Computed values

formula	symmetry	system	method	remark	result
tungsten arsenide W₂As₃	#12	-	DFT (PBEsol)	-	electronic density of states near the Fermi level (within about 0.4 eV) 0.399 states/eV per atom
La2CCl	R-3m	-	optB88-vdW	-	electronic density of states near the Fermi level (within about 0.4 eV) 0.334 states/eV per atom
Pd-Ag-Sn compound Pd₂AgSn₂	#156	Pd_Ag⁰ center, supercell of 30 atoms	rSCAN	-	electronic density of states near the Fermi level (within about 0.4 eV) 0.313 states/eV per atom
Ta₂GeSi₃	#5	-	r2SCAN meta-GGA	-	electronic density of states near the Fermi level (within about 0.4 eV) 0.261 states/eV per atom
GeCSi₆	#146	-	DFT (PBEsol)	-	electronic density of states near the Fermi level (within about 0.4 eV) 0.134 states/eV per atom
zirconium titanium silicide ZrTi₃Si₄	#6	Zr_Ti⁰ center (site 2 of 3), supercell of 32 atoms	DFT (PBE)	doubtful: the average over energy may be far from the value at the Fermi level itself, and can even change the other way	electronic density of states near the Fermi level (within about 0.4 eV) 0.396 states/eV per atom
covellite CuS	P63/mmc	neutral S vacancy (4-fold site), 36-atom cell	DFT-LDA	-	electronic density of states near the Fermi level (within about 0.4 eV) 0.394 states/eV per atom
cobalt nickel silicide CoNi₂Si₆	#164	Ge_Si center (next to 3 Co, 1 Ni and 6 Si), 1 out of 24	DFT (PBE)	-	electronic density of states near the Fermi level (within about 0.4 eV) 0.212 states/eV per atom
yttrium indium nitride YIn₃N₄	#47	Pb_In center (site 1 of 2), Pb doping level: 8.33%	DFT (PBEsol)	-	electronic density of states near the Fermi level (within about 0.4 eV) 0.080 states/eV per atom
Ag3Pt	Pm-3m	-	r2SCAN meta-GGA	-	electronic density of states near the Fermi level (within about 0.4 eV) 0.259 states/eV per atom; Voigt–Reuss–Hill shear modulus 38.71 GPa; VRH Young's modulus 106.1 GPa; mixing energy relative to Pt and Ag in the Fm-3m structure -15.71 meV atom⁻¹; ν_H 0.371; aggregate compressional wave velocity V_P 3.822 km s⁻¹
manganese boride MnB₂	#191	V_Mn⁰ center, supercell of 24 atoms	DFT (PBE)	-	electronic density of states near the Fermi level (within about 0.4 eV) 0.307 states/eV per atom; electron spin polarization in an energy window around E_F 18.84 %; total magnetic moment per cell 3.799 μB; highest spin magnetic moment among all atomic sites 2.322 μB
tin telluride SnTe₂	#205	As_Te center, 1 out of 16	DFT-LDA	-	electronic density of states near the Fermi level (within about 0.4 eV) 0.306 states/eV per atom
beta-TiBr3	P63/mcm	Hf substituting for Ti, 1 in 6	PBE+D3(BJ)	-	electronic density of states near the Fermi level (within about 0.4 eV) 0.473 states/eV per atom; electron spin polarization in an energy window around E_F 58.26 %; total magnetic moment per cell 1.998 μB; highest spin magnetic moment among all atomic sites 0.696 μB
Sn2SiGe3	P3m1	As substituting for Ge (next to 1 Si and 3 Sn), 1 in 12	DFT (PBEsol)	-	electronic density of states near the Fermi level (within about 0.4 eV) 0.157 states/eV per atom
NbWSe₂Te₂	#187	Sb_Te center, Sb doping level: 12.5%	PBE+D3(BJ)	-	electronic density of states near the Fermi level (within about 0.4 eV) 0.438 states/eV per atom
Ti-Cd compound TiCd	#129	Pb_Cd center, Pb doping level: 5.56%	DFT (PBEsol)	-	electronic density of states near the Fermi level (within about 0.4 eV) 0.677 states/eV per atom
molybdenum gallium arsenide MoGaAs	#107	Pb_Mo center, Pb doping level: 20%	r2SCAN meta-GGA	-	electronic density of states near the Fermi level (within about 0.4 eV) 0.442 states/eV per atom
ruthenium boride Ru₂B₃	#194	V_Ru⁰ center, supercell of 40 atoms	DFT-LDA	-	electronic density of states near the Fermi level (within about 0.4 eV) 0.203 states/eV per atom
TaNb14C6N9	Cm	-	r²SCAN+SOC	-	electronic density of states near the Fermi level (within about 0.4 eV) 0.430 states/eV per atom
Si2CGe	Pmm2	neutral Ge interstitial, 32-atom cell	GFN1-xTB (tight binding)	doubtful	electronic density of states near the Fermi level (within about 0.4 eV) 0.152 states/eV per atom
Hf3CoRu2B3	Amm2	-	DFT (PBEsol)	doubtful: the average over energy may be far from the value at the Fermi level itself, and can even change the other way	electronic density of states near the Fermi level (within about 0.4 eV) 0.313 states/eV per atom
tantalum niobium titanium silicide TaNbTi₆Si₈	#69	-	DFT (PBE)	-	electronic density of states near the Fermi level (within about 0.4 eV) 0.610 states/eV per atom; excess enthalpy over a mechanical mixture of Pmmm NbTi₃Si₄ and Pmmm TaTi₃Si₄ -0.024 meV atom⁻¹
WMoO₂S₂	#187	In_Mo center, at a (0001) biaxial strain of -1% (ordered structure's axes), site fraction 1/4	DFT-LDA	doubtful	electronic density of states near the Fermi level (within about 0.4 eV) 0.269 states/eV per atom
tantalum molybdenum sulfide TaMoS₄	#187	I_S center (next to 3 Ta), 1 out of 16	rev-vdW-DF2	-	electronic density of states near the Fermi level (within about 0.4 eV) 0.251 states/eV per atom
ZrTiSe₃Te	#6	Sn_Ti center, 1 out of 4	r²SCAN+D3(BJ)	-	electronic density of states near the Fermi level (within about 0.4 eV) 0.246 states/eV per atom
IrCo2NiAl4	P4/mmm	-	DFT-LDA	-	electronic density of states near the Fermi level (within about 0.4 eV) 0.464 states/eV per atom; highest spin magnetic moment among all atomic sites 0.003 μB
Nb₂Sn₂S₅ClSe₂	#8	distant dopant pair	PBE+D3(BJ)	-	electronic density of states near the Fermi level (within about 0.4 eV) 0.411 states/eV per atom
Mn-Co-Ni compound MnCo₄Ni₃	#115	Fe_Co center (site 3 of 3), Fe doping level: 12.5%	vdW-DF-C09	-	electronic density of states near the Fermi level (within about 0.4 eV) 1.216 states/eV per atom; electron spin polarization in an energy window around E_F -16.95 %; total magnetic moment per cell 21.95 μB; highest spin magnetic moment among all atomic sites 2.707 μB
NbMoSe4	P-6m2	W substituting for Mo, 1 in 4	SCAN	-	electronic density of states near the Fermi level (within about 0.4 eV) 0.385 states/eV per atom
Zr3VC4	Pm-3m	-	r2SCAN meta-GGA	-	electronic density of states near the Fermi level (within about 0.4 eV) 0.354 states/eV per atom
Ti₅C₂N₃	#166	-	DFT (PBEsol)	-	electronic density of states near the Fermi level (within about 0.4 eV) 0.324 states/eV per atom
Hf4ZrC5	Immm	-	LAK	-	electronic density of states near the Fermi level (within about 0.4 eV) 0.119 states/eV per atom